According to WC, rhombohedral Nb3Sb2 (R-3m, No. 166) (4 GPa) has a density of states within about 0.2 eV of the Fermi level of 0.700 states/eV per atom.